DFT results

PBEsol on HSE06 geometries predicts that a defect pair of a C-for-O substitution and a Fe-for-Ga substitution in monoclinic Ga2O3 (charge +3, spin 2, on the Ga site with 6 O at a mean 2.00 Å and the O site with 3 Ga at a mean 1.87 Å, about Cs symmetry, nucleus: Ga with 5 O at 1.88 to 2.03 Å, 3.52 Å from the atom with the most spin, mean of 2 alike) (remark: the isotropic part lacks core polarization) has an isotropic ⁶⁹Ga hyperfine coupling a of 13.9 MHz and an axial ⁶⁹Ga hyperfine coupling b (A∥ = a + 2b) of 0.82 MHz.
r²SCAN on HSE06 geometries gives a defect pair of a Sc-for-Ga substitution and a N vacancy in GaN (charge -1, spin 1, about Cs symmetry, nucleus: Ga with 3 N at 1.99 to 2.01 Å, 2.89 Å from the atom with the most spin, mean of 2 alike) (remark: the ground state is unsure; the isotropic part lacks core polarization; in a test radical the isotropic part was over 25% off the all-electron value) an isotropic ⁶⁹Ga hyperfine coupling a of 741 MHz and an axial ⁶⁹Ga hyperfine coupling b (A∥ = a + 2b) of 23.8 MHz.
r²SCAN on HSE06 geometries predicts that a defect pair of a Be-for-Ga substitution and an As vacancy in GaAs (charge -1, spin 1/2, about Cs symmetry, nucleus: Ga with 4 As at 2.45 to 2.46 Å, 4.13 Å from the atom with the most spin, mean of 2 alike) (remark: this charge is never the stable one; the isotropic part lacks core polarization; in a test radical the isotropic part was over 25% off the all-electron value) has an isotropic ⁶⁹Ga hyperfine coupling a of 152 MHz and an axial ⁶⁹Ga hyperfine coupling b (A∥ = a + 2b) of 6.43 MHz.